| formula | space group | case | method | specific surface energy [J m⁻²] |
|---|---|---|---|---|
| Fe2CoSb3 | P6_3/mmc | (10-11) surface | r²SCAN | 1.1 |
| double perovskite La2MgGeO6 | - | (11-20) surface | r²SCAN | 1.2 |
| Rb3AsTeS3 | Pnma | (011) surface | r²SCAN | 0.2 |
| NaCd4BiAs4 | P2/m | (101) surface | r²SCAN+rVV10 | 0.6 |
| InVF6 | R-3 | (01-12) surface | r²SCAN | 0.7 |
| Mg3MoN4 | P-62m | (0001) surface | r²SCAN | 1.0 |
| Mg2HgCdTe4 | I-4 | (102) surface | r²SCAN+rVV10 | 0.4 |
| Zn2ScAlS5 | R3m | (01-15) surface | r²SCAN+rVV10 | 0.6 |
| Fe2MnGe | P4/mmm | (100) surface | r²SCAN | 1.9 |
| Zr4V3CrAs4 | Pmmm | (110) surface | r²SCAN | 1.6 |
| Ba2Nb5O9 | P4/mmm | (001) surface | r²SCAN | 1.1 |
| ZrNb3Fe8 | P-4m2 | (110) surface | r²SCAN | 2.7 |